First-principles data

| formula | symmetry | system | functional | remark | result |
|---|---|---|---|---|---|
| hafnon (hafnium silicate) | - | substitutional fluorine on the oxygen site, charge 0, spin 1/2, about Cs symmetry, nucleus: Hf with 8 O at 2.11 to 2.26 Å, 4.82 Å from the atom with the most spin | DFT-HSE06 | this charge is never the stable one | ∫(ρ↑ − ρ↓) dV over the atom's Voronoi cell 0.012 electrons; atomic s spin population ρs (PAW sphere) 0.001 electrons; p-orbital spin population in the atom's PAW sphere 0.001 electrons; integrated d spin density inside the atomic PAW sphere 0.011 electrons |
| reaction Ru(Me-amd)2(CO)2* + H* → Ru(Me-amd)(CO)2* + HMe-amd* on Ru/Si-terminated CsCl-type RuSi(110) | - | HMe-amd: N,N'-dimethylacetamidine, Me-amd: N,N'-dimethylacetamidinate | RPBE//rev-vdW-DF2 | this method puts whole depositions too far uphill | ΔEr (each adsorbed species calculated separately) -1.35 eV |
| amorphous In-Ga-Zn oxide (In:Ga:Zn = 1:3:2) | - | O atom (bonded to 2 Ga and 1 Zn; 3.11 Å from the defect) at an O vacancy holding one H (charge -1; as H on metal; the missing O was bonded to 1 Ga and 3 Zn; nearest metals Ga at 1.6 Å, Zn at 1.6 Å, Ga at 2.0 Å, Ga at 3.2 Å and Ga at 3.3 Å) | DFT-r2SCAN | such values missed their lab check; a learned potential made the glass; it may ionize in a larger cell; metals trap two of the electrons, and in HSE06 such forms are almost never as stable as charge +1 | oxygen-17 quadrupolar coupling C_Q -3.57 MHz; quadrupolar asymmetry parameter ηQ 0.57 |
| amorphous InGaZnO4 quenched at 270 K/ps | - | metal with a share of the trapped electrons at an O vacancy holding one H (charge -1; with two electrons trapped on metals) | LAK ΔSCF on r2SCAN geometries | not checked against measurements; a learned potential made the glass; most sites may ionize in a larger cell; most sites include a lasting rearrangement of the glass; most sites are probably less stable than at charge +1 | 1σ of the Zn 2p CLS (N = 9 sites with Zn as that atom) 0.30 eV |
| Ir(111) with one fcc-bound O atom per four top-layer Ir atoms (2×2 periodicity) | - | C atom (bonded to O and Mo, and to O of the surface) of intact adsorbed Mo(CO)6, at a coverage of 0.98/nm² | PBEsol ΔSCF on r2SCAN+rVV10 geometries | not checked against measurements; partly dissociated, with a bond stretched by over 18%; at best metastable, as a reacted form is lower; a bond of the surface opens | C 1s core-level shift (work function of the adsorbate-free surface added) with respect to C bound to O and Mo in gaseous molybdenum hexacarbonyl -0.84 eV |
| hydroxylated m-HfO2(-111) with terminal and bridging OH coverages of 2.3 and 2.3 nm⁻² | - | surface O atom (bonded to Hf, and to Hf of the adsorbate; accepting an H bond from O; 0.1 Å above the adsorbate-free surface's top heavy atom) beside the adsorbed product of the step O-Hf(MeCp)2(OMe)* + H2O → O-Hf(MeCp)2(OH)* + MeOH (earlier: Hf(MeCp)2Me(OMe) binds at O-H and loses Me as CH4), at a coverage of 0.76/nm² | r2SCAN on r2SCAN+rVV10 geometries | the product may have lower forms | Bader charge on O in the ground state -1.25 e; O Bader charge (core-hole state, incl. hole charge) -0.76 e |
| 4H-SiC | P63mc | Ti on Si's site, 4H polytype, charge 0, on the Si site with 4 C at 1.88 to 1.89 Å, atom: C with 4 Si at 1.90 to 1.91 Å, 3.1 Å from the defect | DFT-r2SCAN | - | ground-state Bader charge of C -2.73 e; change in C Bader charge relative to the perfect crystal 0.00 e |
| BAs | F-43m | intrinsic stacking fault on (111), under 3% compressive strain along the plane's normal, counting the work against that constant stress | DFT-r2SCAN | - | expansion normal to the fault plane 0.06 angstrom; change in electron potential energy across the fault in the direction of the cation face -0.083 eV |
| amorphous In-Ga-Zn oxide (In:Ga:Zn = 5:1:6) | - | O atom (bonded to 3 In and 1 Zn; 2.72 Å from the defect) at an O vacancy holding two H (charge 0; as two H on metals; the missing O was bonded to 1 In and 3 Zn; nearest metals Zn at 1.9 Å, Zn at 1.9 Å, In at 2.1 Å, Zn at 2.2 Å and In at 3.6 Å) | DFT-r2SCAN | such values missed their lab check; a learned potential made the glass | oxygen-17 quadrupolar coupling C_Q -1.46 MHz; quadrupolar asymmetry parameter ηQ 0.80 |
| wurtzite indium nitride | - | substitutional aluminum on the indium site, neutral, defect concentration 1 × 10²⁰ cm⁻³ | HSE06 (partly with r2SCAN force constants) + T-matrix and Boltzmann transport | the same calculation in r2SCAN missed its lab check | lattice thermal conductivity perpendicular to the c axis at room temperature 71.3 W/m-K; κph(300 K) along c 74.7 W/m-K |
| wurtzite AlN with Ca on 16.7% of the cation sites and Hf on 16.7% of the cation sites | - | (0001) film at -2% biaxial strain, one quasi-random Al32Ca8Hf8N48 cell, single domain | DFT-r2SCAN | not checked against measurements | stiffness tensor element c11 286 GPa; stiffness tensor element c12 139 GPa; stiffness tensor element c13 120 GPa; stiffness tensor element c33 265 GPa; stiffness tensor element c44 71 GPa |
| Si(100)-(2×1), with one H on each dimer atom | - | reaction Si-H* + SiH3Cl → Si-SiH3* + HCl, 1.18 nm² cell | r2SCAN+rVV10 | - | dTS(H–Cl) of the bond formed in the reaction 2.03 angstrom; Si-Si separation at the saddle point (bond formed in the reaction) 2.65 angstrom; dTS(Si–H) of the bond cleaved in the reaction 1.69 angstrom; dTS(Si–Cl) of the bond cleaved in the reaction 3.05 angstrom; TS imaginary frequency (lower bound) 308 cm-1 |
| (101) face of alpha-cristobalite SiO2 carrying 4.9 hydroxyls per square nanometre as single silanols | - | C atom (in CH4InO; bonded to 3 H and In) of the adsorbed product of the step O-InMe2* + H2O → O-InMe(OH)* + CH4 (earlier: InMe3 binds at O-H and loses Me as CH4), at a coverage of 0.61/nm² | r2SCAN ΔSCF on r2SCAN+rVV10 geometries | not checked against measurements; the product may have lower forms | C 1s CLS (ref.: C bonded to 3 H and In in InMe3 gas) 0.82 eV; initial-state part of the C 1s shift (relative to C bonded to 3 H and In in gaseous InMe3) 1.36 eV; final-state (screening) part of the C 1s shift (relative to C bonded to 3 H and In in gaseous InMe3) -0.54 eV |
| wurtzite GaN alloyed with Lu at 33.3% of the cation sites | - | (0001) film, -3% biaxial strain, one Ga32Lu16N48 SQS, single-domain | DFT-r2SCAN | not checked against measurements | stiffness tensor element c11 279 GPa; stiffness tensor element c12 148 GPa; stiffness tensor element c13 126 GPa; stiffness tensor element c33 283 GPa; stiffness tensor element c44 52 GPa |
| Mn segregated at the Σ9 (114)[1-10] symmetric tilt grain boundary in fcc Cu | - | Cu-site substitution, d = 3.2 Å from the GB plane, GB area per solute 1.08 nm² | DFT-r2SCAN | this method missed its lab check | solute binding energy relative to a substitutional site in bulk Cu, negative if bound 0.04 eV |
| SiI2 adsorbed on Si-terminated C49-TiSi2(021) (axes a < c < b) | - | - | r2SCAN+rVV10//rev-vdW-DF2 | the same calculation in rev-vdW-DF2 missed its lab check; an adsorbate has partly split; some starts fell apart, so it may be short-lived | adsorption energy (negative values indicate binding) -2.58 eV; formation energy taking HI(g), SiH4(g) and H2(g) as reference states -2.40 eV |
| gas-phase reaction Al(NiPr2)3 → AlH(NiPr2)2 + iPrN=CMe2 | - | - | r2SCAN-D4//PBE0-D3(BJ) | not checked against measurements; the saddle lies below the separated products | one-step activation enthalpy at 298 K 120.3 kJ/mol |
| isolated Co adatom on Co-doped Ru(0001) (25% substitution in the first layer) | - | - | transition-state theory on r2SCAN+rVV10 with PBEsol's prefactor | not checked against measurements; the added element's arrangement is assumed | adatom hop rate per path along the easy diffusion direction at 25 °C 3.9e+07 s⁻¹; adatom hop rate per path along the easy diffusion direction at 100 °C 3.8e+08 s⁻¹; adatom hop rate per path along the easy diffusion direction at 250 °C 5e+09 s⁻¹; adatom hop rate per path along the easy diffusion direction at 400 °C 2.1e+10 s⁻¹ |
| CH3C_ad → CH3_ad + Cad step on the Al-terminated γ-TiAl(110) slab | - | - | harmonic transition-state theory on RPBE//rev-vdW-DF2 | a lower minimum than the products' lies just after the saddle | log₁₀(k_−1/s⁻¹), reverse step, per site with θ = 1 for each reacting adsorbate, T = 300 °C 2.9 |
| an isolated pair of neutral C and Ti atoms | - | lowest electronic state found | scalar-relativistic r2SCAN | - | E_HOMO at R = 0.8 Å -2.50 eV; E_HOMO at R = 0.9 Å -1.73 eV; E_HOMO at R = 1 Å -2.65 eV; E_HOMO at R = 1.1 Å -2.94 eV; E_HOMO at R = 1.2 Å -3.22 eV; E_HOMO at R = 1.3 Å -3.49 eV |
| monolayer MoS2, with one top S in 16 missing | - | etch step HF(g) → F (on 1 Mo) + H (on 2 Mo) (HF splitting its H-F bond, starting over Mo and S), lateral cell size: 1.40 nm² | transition-state theory on rev-vdW-DF2//r2SCAN+rVV10 | not checked against measurements | log10 reaction rate (s⁻¹ per free site, from gas, 1 Torr, 25 °C) -0.5; log10 reaction rate (s⁻¹ per free site, from gas, 1 Torr, 250 °C) 0.9; log10 reaction rate (s⁻¹ per free site, from gas, 1 Torr, 600 °C) 1.7; log10 of the rate constant in s⁻¹ for reaction from the adsorbed state at 25 °C 5.1; log10 of the rate constant in s⁻¹ for reaction from the adsorbed state at 250 °C 7.6 |
| one Ga atom on free-standing monolayer h-BN with a six-atom hole (one ring) whose 6 rim atoms each carry one H | - | where it lands, in a periodic sheet of 72 atoms | HSE06+rVV10 on r2SCAN+rVV10 geometries | - | energy of the highest occupied state referenced to the atom-side vacuum level -3.76 eV; E_LUMO vs. vacuum level on the side with the atom -2.06 eV |
| MoI4(g) → Mo(s) + 2 I2(g) | - | - | CCSD(T) with measured sublimation enthalpies | - | ΔrH(298 K) 0.47 eV |
| Hdmap adsorbed on Al-terminated θ-CuAl2(001) | - | Hdmap: 1-dimethylamino-2-propanol | r2SCAN+rVV10//rev-vdW-DF2 | the same calculation in rev-vdW-DF2 missed its lab check on binding energies | free energy of adsorption with harmonic vibrational contributions at 200 °C and 10 Pa 0.06 eV; free energy of adsorption with harmonic vibrational contributions at 300 °C and 10 Pa 0.35 eV; free energy of adsorption with harmonic vibrational contributions at 400 °C and 10 Pa 0.64 eV |